DFT results

r2SCAN+rVV10 run on chlorinated α-Al2O3(0001), with 5.1 terminal Cl and 5.1 bridging OH per nm², band of the antisymmetric Al-O stretch of OH bonded to three Al (7 modes per cell), lateral cell size 1.4 nm² (remark: such values missed their lab check in r2SCAN+rVV10) finished: lowest harmonic frequency in the band = 637 cm⁻¹, harmonic vibrational frequency of the band's highest mode = 652 cm⁻¹
r2SCAN+rVV10//rev-vdW-DF2 run on the reaction MoF6* → MoF5* + F* on Mo(110) precovered with 10.7 O per nm², 1.12 nm² cell (remark: the same calculation in rev-vdW-DF2 missed its lab check on clean surfaces' barriers; the layer has a lower arrangement that the search missed; the layer rearranges into a higher form than its reference, and a lower one may exist; any barrier to entering the layer is left out) finished: transition-state energy referenced to the vapour-phase reactant = -1.87 eV
r2SCAN ΔSCF on HSE06 geometries run on Si4O5N2 film on the Si(001) substrate, O atom (bonded to 2 Si at 1.62 Å with an angle of 175°; 4.9 Å from the defect's centre; 0.5 Å into the amorphous Si4O5N2 from the interface) at an O vacancy (charge 0; 4.7 Å into the amorphous Si4O5N2 from the interface) in a stack (remark: atoms' shifts narrowly missed their lab check; one small model of the interface) finished: ΔE_B(O 1s) referenced to the average line position inside the a-Si4O5N2 layer without the defect = -0.68 eV
ωB97M-V/SMD//B3LYP-D4 with no outer waters run on [Au(C5H7O2)(OH)]⁻(aq), linear, singlet, ligand bound by 1 C; ligand, in any protonation state: acetylacetonate finished: energy of the highest occupied molecular orbital = -8.982 eV, LUMO energy level (E_LUMO, potentially a diffuse state) = 0.885 eV, solvation energy from a continuum solvent model = -241.4 kJ mol⁻¹, dipole moment relative to the centre of mass = 4.28 D
DFT-r2SCAN run on Li diffusion along the Σ11 (113)[1-10] symmetric tilt grain boundary in fcc Rh (remark: this method missed its lab check) finished: energy difference between substitutional Li and the most stable state of Li there = 0.00 eV, energy of the Li_Rh–V_Rh pair relative to the most stable Li state there = 1.30 eV, excess energy of interstitial or interstitialcy Li over the most favorable Li state there = 1.44 eV
rev-vdW-DF2 run on Q³ α-cristobalite SiO2(101) surface (4.9 SiOH nm⁻²), band of the O-H stretch of hydrogen-bonded OH bonded to Ta (one mode per cell) at the reacting site after the step Ta-O-H* + HfCl4 → Ta-O-HfCl3* + HCl (earlier: TaCl5 binds at O-H and loses Cl as HCl, then H2O replaces the grafted group's Cl with OH, releasing HCl (four times)), lateral cell size 1.6 nm² (remark: the product may have lower forms) finished: average length of the bonds undergoing the stretching vibration = 0.991 Å
rev-vdW-DF2 run on reaction Ir(EtCp)(CO)2* → Ir(cyclo[C(CHCH3)CHCHCHCH])(CO)2* + H* on Ir(111) (remark: this method missed its lab check; an adsorbate's ring lies on the surface, and has nearly left its metal) finished: energy barrier for the surface reaction from the adsorbed initial state = 0.57 eV
DFT-PBEsol run on polar orthorhombic (Pca21) HfO2 with Y on 6.25% of the cation sites and compensating vacancies on 1.56% of the O sites, (001) layer under equibiaxial strain of -1%, one Hf30Y2O63 special quasi-random cell, domain-wall-free polarization reversal through the tetragonal phase (remark: the same calculation in r2SCAN+rVV10 missed its lab check; real films switch at far lower fields) finished: intrinsic coercive field from max. dE/dP along the path, forward switching = 14.3 MV/cm, intrinsic E_c from the steepest slope of the path (backward) = 12.2 MV/cm
PBEsol on HSE06 geometries run on ordered Hf0.5Zr0.5O2 (Pc), H_i–La_Zr pair, polar orthorhombic phase, Hf and Zr in alternate (001) planes, charge +1, spin 1/2, about C1 symmetry, nucleus: La with 8 O at 2.30 to 2.91 Å and 1 H at 2.92 Å, part of the defect, 2.31 Å from the atom with the most spin (remark: a lower, rearranged state exists) finished: atomic spin population (Voronoi partitioning) = 0.036 electrons
RPBE//r2SCAN+rVV10 run on clean Si(001)-2×1 apart from a top layer of Ge, reaction SnH2* → SnH* + H* (decomposition of an adsorbed fragment; the group's H moves to a surface Ge atom that is two bonds from its site) bridging the two atoms of one dimer (Ge and Ge), periodic cell with a 2.36 nm² cross section (remark: not checked against measurements) finished: ΔE = -0.45 eV
RPBE run on one adsorbed Ag atom on a (111)-oriented Au substrate compressed by 3% along both in-plane directions (remark: not checked against measurements) finished: lowest hopping diffusion barrier = 0.034 eV
DFT-r2SCAN run on AlIr (Pm-3m), La diffusion by exchange with a vacancy, substituting for Ir, as a complex with a vacant Ir site finished: net atomic charge of La from Bader analysis, lowest-energy state = 0.86 e, La magnetic moment in the lowest-energy configuration = 0 μ_B, relaxation volume Ω_rel of the lowest-energy state = 14.5 Å³, shortest La-Al distance in the lowest-energy state = 2.71 Å, shortest La-Ir distance in the lowest-energy state = 2.79 Å
HISS run on wurtzite aluminum nitride (P63mc), Mo_Al center, net spin moment: 2 μB for charge +1, 1 μB for charge 0 (remark: the spin is unsure; such barriers missed their lab check, and real ones can be far lower) finished: nonradiative electron capture barrier in the Marcus approximation, charge state +1 before capture = 0.84 eV
rev-vdW-DF2 run on the reaction Si2H6* → SiH3SiH2* + H* on Ru(0001) precovered with 11.8 F per nm², 1.02 nm² cell (remark: the barrier may be too high, as the path starts above the reactants' lowest state; an earlier saddle may be higher) finished: Si-H bond length in the transition state (breaking bond) = 2.36 Å, modulus of the imaginary harmonic frequency of the transition structure on a rigid slab = 164 cm⁻¹, total net Bader charge of the adsorbed species in the TS geometry = 0.69 e, ZPE correction to the forward barrier = -0.04 eV
transition-state theory on r2SCAN+rVV10 run on Si(110), with one H on each top Si atom, etch step (*Si)(*SiH)2Si• + CH3F(g) → (*Si)(*SiH)2SiF + CH3(g) (the dangling bond taking F from CH3F), 1.25 nm² cell (remark: this method missed its lab check on barriers; semilocal DFT tends to lower or remove radicals' barriers) finished: log base 10 of the number of barrier crossings per second per open site from the gas at 25 °C and 1 Torr = -5.8, log base 10 of the number of barrier crossings per second per open site from the gas at 250 °C and 1 Torr = -1.5, log base 10 of the number of barrier crossings per second per open site from the gas at 600 °C and 1 Torr = 1.0, log10 of the rate constant in s⁻¹ for reaction from the adsorbed state at 25 °C = 1.1, log10 of the rate constant in s⁻¹ for reaction from the adsorbed state at 250 °C = 6.1
DFT-r2SCAN run on titanium monocarbide (Fm-3m), Sc_Ti center finished: q_Bader(Sc) = 1.68 e, local magnetic moment on Sc = 0 μ_B, closest Sc-C contact = 2.22 Å